With HSE06-D3(BJ)//r2SCAN+rVV10, we obtain for the reaction GeH3SiH3(g) → GeH3* + SiH3* (dissociative adsorption) at two neighbouring rebonded atoms at a step's foot (bare Si and bare Si) on otherwise H-saturated Si(001)(2×1) containing rebonded SB steps (4.73 nm² surface cell) (remark: r2SCAN+rVV10 missed its lab check on barriers; other bonds change too; the product isn't quite the equation's) a reverse reaction barrier of 1.15 eV.
With transition-state theory on CCSD(T)//PBE0-D3(BJ), we obtain for the gas-phase reaction Si(vinyl)4 → SiH(vinyl)3 + C2H2 (remark: not checked against measurements) a base-10 logarithm of the high-pressure limiting rate constant (in s⁻¹) at 200 °C of -28.7, a base-10 logarithm of the high-pressure limiting rate constant (in s⁻¹) at 300 °C of -21.3 and a base-10 logarithm of the high-pressure limiting rate constant (in s⁻¹) at 400 °C of -16.1.
With scalar-relativistic ωB97M-V, we obtain for a free pair of neutral chromium and copper atoms (head-on approach along the lowest potential curve found, at the stated c.m. energy) (remark: not checked against measurements) a minimum interatomic separation R$_{min}$ in a collision at 1 eV of 1.787 Å, a minimum interatomic separation R$_{min}$ in a collision at 3 eV of 1.659 Å, a minimum interatomic separation R$_{min}$ in a collision at 10 eV of 1.437 Å, a minimum interatomic separation R$_{min}$ in a collision at 30 eV of 1.198 Å, a minimum interatomic separation R$_{min}$ in a collision at 100 eV of 0.941 Å and a minimum interatomic separation R$_{min}$ in a collision at 300 eV of 0.720 Å.
With r²SCAN, we obtain for O diffusion along the Σ13 (510)[001] symmetric tilt grain boundary in bcc Mo (remark: this method missed its lab check) a solute segregation energy from the preferred site in bulk molybdenum (negative for binding) of -2.64 eV.
Calculations on a vacancy of Ga next to a vacancy of N in wurtzite GaN [P63mc] (net spin 0 μB at charge 0 and 1 μB at charge -1) with DD-r2SCAN (remark: a lower electronic state was found; such values missed their lab check) yield a vertical PL energy, conduction band electron captured by the defect at q = 0 of 0.62 eV and a vertical photoionisation energy for hole release from charge state 0 of 3.08 eV.
Calculations on one CH4 molecule in densified amorphous SiO2 (at one cell's lowest site, centred 2.97 Å from the nearest atom of the undisturbed glass, closest contact H to O 2.52 Å) with r2SCAN+rVV10 (remark: not checked against measurements; the glass is a bond-switching model) yield an insertion energy (from the gas phase, negative when bound) of -0.22 eV and a zero-point energy correction to the solution energy of 0.07 eV.
Calculations on the reaction NMe2* → NMe* + CH3* (ligand's decomposition on a metal; following HNMe2 → NMe2* + H) on clean (111) surface of Ir (1.02 nm² surface cell) with r2SCAN+rVV10 yield a ZPE correction to the barrier of -0.12 eV and a zero-point correction to ΔE$_{rxn}$ of -0.07 eV.
With r²SCAN, we obtain for H interstitial in low-density amorphous InGaZnO$_{4}$ (5.53 g/cm³) (q = 0, H–In = 2.11 Å, nearest O at 1.98 Å from H) (remark: a learned potential made the glass) a Bader charge of the hydrogen atom of -0.14 e.
With PBEsol + dilute-defect thermodynamics, we obtain for interstitial Al in NiAl [Pm-3m] (Al-Al dumbbell on Al's site, oriented about ⟨01-1⟩) (remark: not checked against measurements) an E$_{f}$^eff (300 °C, stoichiometric) of 5.67 eV, an E$_{f}$^eff (300 °C, 0.2 at.% excess Al) of 5.00 eV and an E$_{f}$^eff (300 °C, 0.2 at.% excess Ni) of 6.00 eV.
Calculations on N/F co-substituted anatase TiO$_{2}$ with 1 N and 1 F on the O sublattice per 16 f.u. (most stable arrangement identified, unstressed, Pmm2 (No. 25), ideal anatase frame with a ≤ b) with r2SCAN+rVV10 (remark: not checked against measurements; includes local shifts around the defects) yield an average polar displacement of Ti along a of 0.000 Å, an average Ti polar off-centering along b of 0.000 Å, an avg. Ti polar shift ∥ c of 0.010 Å and a P$_{ionic}$ from formal oxidation states of 1.8 μC cm⁻².
With LAK on r2SCAN geometries, we obtain for an O atom (bonded to 1 In and 2 Ga; 2.67 Å from the defect) at an O vacancy holding one H (charge -1; as H on metal; the missing O was bonded to 2 Ga and 1 Zn; nearest metals In at 1.8 Å, Zn at 2.1 Å, Ga at 2.7 Å, In at 3.0 Å and Ga at 3.1 Å) in non-crystalline In–Ga–Zn oxide with [In]:[Ga]:[Zn] = 1:1:2 (remark: such values missed their lab check; a learned potential made the glass; it may ionize in a larger cell; metals trap two of the electrons, and in HSE06 such forms are almost never as stable as charge +1) a C_Q(¹⁷O) of 5.48 MHz.
Calculations on gaseous Sn(OH)4 (name: tetrahydroxotin) with r2SCAN-D4//ωB97X-D3(BJ) (remark: not checked against measurements) yield a vertical ionization energy of 10.71 eV, an adiabatic IE of 10.23 eV, a vertical first electron affinity of 0.33 eV, an AEA of 1.20 eV and an anion VDE of 2.62 eV.
With transition-state theory with Eckart tunneling on ωB97M-V//ωB97X-D3(BJ), we obtain for the gas-phase addition MoO2F2 + SiH4 → MoO(SiH3)(OH)F2 (remark: not checked against measurements; may be far slower at low pressure) a log10 of the bimolecular rate constant in cm³/(molecule·s) at 100 °C (high-pressure limit) of -36.0, a log10 of the bimolecular rate constant in cm³/(molecule·s) at 200 °C (high-pressure limit) of -31.3, a log10 of the bimolecular rate constant in cm³/(molecule·s) at 300 °C (high-pressure limit) of -28.1 and a log10 of the bimolecular rate constant in cm³/(molecule·s) at 400 °C (high-pressure limit) of -25.7.
With HSE06, we obtain for polar orthorhombic (Pca21) Hf0.5Zr0.5O2 with Ca on 6.25% of the cation sites and compensating vacancies on 3.12% of the O sites (stress-free, one quasi-random Hf15Zr15Ca2O62 cell, single domain, axis 1 the long one and 3 along the polarization as counted from fluorite) (remark: not checked against measurements) a stiffness matrix element C11 of 337 GPa, a stiffness matrix element C22 of 379 GPa, a stiffness matrix element C33 of 385 GPa, a stiffness matrix element C23 of 127 GPa, a stiffness matrix element C13 of 105 GPa and a stiffness matrix element C12 of 133 GPa.
With rev-vdW-DF2, we obtain for the reaction AlH(Me-amd)* → Al(Me-amd)* + H* on Al/Sc-terminated Al3Sc(111) (Me-amd: N,N'-dimethylacetamidinate) (remark: this method missed its lab check) a reaction barrier measured from the adsorbed reactant of 0.60 eV.
Calculations on a rhenium-on-gallium substitution (ReGa) in GaAs (chemical potentials referenced to the elemental phases) with rev-vdW-DF2 with HSE06 band edges (remark: not checked against measurements) yield a formation energy with the Fermi level at midgap of 3.15 eV and a favored charge state for the Fermi level at the gap center of 0.00 e.